Ba3ZrNb5O12 [P4/nmm] was studied in DFT (r2SCAN), where its density equals 6.69 g/cm³, its energy above competing phases equals 4 meV/atom, its cohesive energy equals 6.72 eV/atom and its states at Fermi level equals 0.12 per eV per atom. ZrSnF6 [P2/c] was studied in DFT (r2SCAN), where its density equals 4.81 g/cm³, its energy above competing phases equals -5 meV/atom and its cohesive energy equals 5.21 eV/atom. In the lab, ZrSnF6 (phase not stated) shows a density of 4.21 g/cm³ (298 K). Sr8VMn15Sb16 [Cm] was studied in r2SCAN+rVV10, where its density equals 5.28 g/cm³, its energy above competing phases equals 17 meV/atom and its cohesive energy equals 3.57 eV/atom. Within DFT (r2SCAN), monoclinic tricadmium tellurate is found to have a density of 7.42 g/cm³, an energy above competing phases of 10 meV/atom and a cohesive energy of 3.56 eV/atom. Ca2AgSbO6 [P21/c] was studied in DFT (r2SCAN), where its density equals 5.14 g/cm³, its energy above competing phases equals 44 meV/atom and its cohesive energy equals 4.63 eV/atom. TmCu2Ge2 [I4/mmm] was studied in DFT (r2SCAN), where its density equals 8.99 g/cm³, its energy above competing phases equals -14 meV/atom and its states at Fermi level equals 0.19 per eV per atom. Within DFT (r2SCAN), ErRh6Ge4 [P-6m2] is found to have a density of 10.61 g/cm³, an energy above competing phases of -36 meV/atom and a states at Fermi level of 0.34 per eV per atom. Within DFT (r2SCAN), Cu13Ge2 [P-1] is found to have a density of 8.99 g/cm³, an energy above competing phases of 23 meV/atom, a cohesive energy of 3.87 eV/atom and a states at Fermi level of 0.26 per eV per atom. Within DFT (r2SCAN), AcGe2 [I41/amd] is found to have a density of 7.86 g/cm³, an energy above competing phases of -16 meV/atom, a cohesive energy of 4.47 eV/atom and a states at Fermi level of 0.39 per eV per atom. Sc8Ti9RhB36 [R-3m] was studied in DFT (r2SCAN), where its density equals 4.31 g/cm³, its energy above competing phases equals 25 meV/atom, its cohesive energy equals 6.57 eV/atom and its states at Fermi level equals 0.17 per eV per atom. Within r2SCAN+D4, Bi8Se3 [R-3m] is found to have a density of 8.81 g/cm³, an energy above competing phases of 8 meV/atom and a states at Fermi level of 0.06 per eV per atom. Within DFT (r2SCAN), CsCl-type ScCo is found to have a density of 5.58 g/cm³, an energy above competing phases of -77 meV/atom, a cohesive energy of 4.67 eV/atom and a states at Fermi level of 0.28 per eV per atom. Within DFT (r2SCAN), Y2Si3O3N4 [P-421m] is found to have a density of 4.30 g/cm³, an energy above competing phases of 26 meV/atom and a cohesive energy of 6.50 eV/atom. MgCuAl3 [Pnma] was studied in r2SCAN+rVV10, where its density equals 3.36 g/cm³, its energy above competing phases equals 42 meV/atom, its cohesive energy equals 3.54 eV/atom and its states at Fermi level equals 0.26 per eV per atom. Within DFT (r2SCAN), BaTbAgS3 [C2/m] is found to have a density of 5.56 g/cm³ and an energy above competing phases of 16 meV/atom. Within r2SCAN+rVV10, AgBiTe [C2/m] is found to have a density of 7.75 g/cm³, an energy above competing phases of 163 meV/atom, a cohesive energy of 2.73 eV/atom and a states at Fermi level of 0.11 per eV per atom.